Simulation summary

Na2Zn2Al7P9 (space group P3m1) by a learned potential, on slabs that it relaxed and DFT didn't => mean surface energy of the equilibrium shape, from slabs that a learned potential relaxed and DFT didn't 0.92 J/m², share of the equilibrium shape on its main form of face, from slabs that a learned potential relaxed and DFT didn't 40 %, flatness of the equilibrium shape, from slabs that a learned potential relaxed and DFT didn't 1.33, elongation of the equilibrium shape, from slabs that a learned potential relaxed and DFT didn't 1, sphericity of the equilibrium shape, from slabs that a learned potential relaxed and DFT didn't 0.86
InSe (space group I4/mcm) by a learned potential, on slabs that it relaxed and DFT didn't => mean surface energy of the equilibrium shape, from slabs that a learned potential relaxed and DFT didn't 0.38 J/m², share of the equilibrium shape on its main form of face, from slabs that a learned potential relaxed and DFT didn't 40 %, flatness of the equilibrium shape, from slabs that a learned potential relaxed and DFT didn't 1, elongation of the equilibrium shape, from slabs that a learned potential relaxed and DFT didn't 1.99, sphericity of the equilibrium shape, from slabs that a learned potential relaxed and DFT didn't 0.90
SrPt2Si2 (space group P4/nmm), face: (0 0 1) by a learned potential, on slabs that it relaxed and DFT didn't => mean surface energy of the equilibrium shape, from slabs that a learned potential relaxed and DFT didn't 1.29 J/m², share of the equilibrium shape on its main form of face, from slabs that a learned potential relaxed and DFT didn't 34 %, flatness of the equilibrium shape, from slabs that a learned potential relaxed and DFT didn't 1, elongation of the equilibrium shape, from slabs that a learned potential relaxed and DFT didn't 1.01, sphericity of the equilibrium shape, from slabs that a learned potential relaxed and DFT didn't 0.96, share of the equilibrium shape on {001}, from slabs that a learned potential relaxed and DFT didn't 2 %
Ti13B12 (space group Cmmm) by a learned potential, on slabs that it relaxed and DFT didn't => mean surface energy of the equilibrium shape, from slabs that a learned potential relaxed and DFT didn't 2.42 J/m², share of the equilibrium shape on its main form of face, from slabs that a learned potential relaxed and DFT didn't 39 %, flatness of the equilibrium shape, from slabs that a learned potential relaxed and DFT didn't 1.67, elongation of the equilibrium shape, from slabs that a learned potential relaxed and DFT didn't 1.03, sphericity of the equilibrium shape, from slabs that a learned potential relaxed and DFT didn't 0.88
K2Zn3Bi3 (space group P63/mcm), face: (0 0 1) by a learned potential, on slabs that it relaxed and DFT didn't => mean surface energy of the equilibrium shape, from slabs that a learned potential relaxed and DFT didn't 0.24 J/m², share of the equilibrium shape on its main form of face, from slabs that a learned potential relaxed and DFT didn't 91 %, flatness of the equilibrium shape, from slabs that a learned potential relaxed and DFT didn't 1, elongation of the equilibrium shape, from slabs that a learned potential relaxed and DFT didn't 1.02, sphericity of the equilibrium shape, from slabs that a learned potential relaxed and DFT didn't 0.91, share of the equilibrium shape on {001}, from slabs that a learned potential relaxed and DFT didn't 9 %
CsNa2CaPt6B2 (space group P6/mmm), face: (0 0 1) by a learned potential, on slabs that it relaxed and DFT didn't => mean surface energy of the equilibrium shape, from slabs that a learned potential relaxed and DFT didn't 0.90 J/m², share of the equilibrium shape on its main form of face, from slabs that a learned potential relaxed and DFT didn't 39 %, flatness of the equilibrium shape, from slabs that a learned potential relaxed and DFT didn't 2.13, elongation of the equilibrium shape, from slabs that a learned potential relaxed and DFT didn't 1, sphericity of the equilibrium shape, from slabs that a learned potential relaxed and DFT didn't 0.86, share of the equilibrium shape on {001}, from slabs that a learned potential relaxed and DFT didn't 39 %
ZrTiGeO6 (space group P321) by a learned potential, on slabs that it relaxed and DFT didn't => mean surface energy of the equilibrium shape, from slabs that a learned potential relaxed and DFT didn't 1.55 J/m², share of the equilibrium shape on its main form of face, from slabs that a learned potential relaxed and DFT didn't 51 %, flatness of the equilibrium shape, from slabs that a learned potential relaxed and DFT didn't 1, elongation of the equilibrium shape, from slabs that a learned potential relaxed and DFT didn't 1.09, sphericity of the equilibrium shape, from slabs that a learned potential relaxed and DFT didn't 0.95
V2WRu (space group Fm-3m), face: (1 0 0) by a learned potential, on slabs that it relaxed and DFT didn't => mean surface energy of the equilibrium shape, from slabs that a learned potential relaxed and DFT didn't 3.68 J/m², share of the equilibrium shape on its main form of face, from slabs that a learned potential relaxed and DFT didn't 48 %, flatness of the equilibrium shape, from slabs that a learned potential relaxed and DFT didn't 1, elongation of the equilibrium shape, from slabs that a learned potential relaxed and DFT didn't 1, sphericity of the equilibrium shape, from slabs that a learned potential relaxed and DFT didn't 0.98, share of the equilibrium shape on {100}, from slabs that a learned potential relaxed and DFT didn't 1 %
Sn (space group P43212) by a learned potential, on slabs that it relaxed and DFT didn't => mean surface energy of the equilibrium shape, from slabs that a learned potential relaxed and DFT didn't 0.69 J/m², share of the equilibrium shape on its main form of face, from slabs that a learned potential relaxed and DFT didn't 45 %, flatness of the equilibrium shape, from slabs that a learned potential relaxed and DFT didn't 1.17, elongation of the equilibrium shape, from slabs that a learned potential relaxed and DFT didn't 1, sphericity of the equilibrium shape, from slabs that a learned potential relaxed and DFT didn't 0.95
KTlLa4O4Te3 (space group Cmmm) by a learned potential, on slabs that it relaxed and DFT didn't => mean surface energy of the equilibrium shape, from slabs that a learned potential relaxed and DFT didn't 0.39 J/m², share of the equilibrium shape on its main form of face, from slabs that a learned potential relaxed and DFT didn't 63 %, flatness of the equilibrium shape, from slabs that a learned potential relaxed and DFT didn't 4.43, elongation of the equilibrium shape, from slabs that a learned potential relaxed and DFT didn't 1.02, sphericity of the equilibrium shape, from slabs that a learned potential relaxed and DFT didn't 0.66
Ge3N4 (space group I-43d) by a learned potential, on slabs that it relaxed and DFT didn't => mean surface energy of the equilibrium shape, from slabs that a learned potential relaxed and DFT didn't 2.24 J/m², share of the equilibrium shape on its main form of face, from slabs that a learned potential relaxed and DFT didn't 95 %, flatness of the equilibrium shape, from slabs that a learned potential relaxed and DFT didn't 1, elongation of the equilibrium shape, from slabs that a learned potential relaxed and DFT didn't 1, sphericity of the equilibrium shape, from slabs that a learned potential relaxed and DFT didn't 0.92
Mg3Be4P4H2 (space group R-3m) by a learned potential, on slabs that it relaxed and DFT didn't => mean surface energy of the equilibrium shape, from slabs that a learned potential relaxed and DFT didn't 0.68 J/m², share of the equilibrium shape on its main form of face, from slabs that a learned potential relaxed and DFT didn't 69 %, flatness of the equilibrium shape, from slabs that a learned potential relaxed and DFT didn't 1.15, elongation of the equilibrium shape, from slabs that a learned potential relaxed and DFT didn't 1, sphericity of the equilibrium shape, from slabs that a learned potential relaxed and DFT didn't 0.87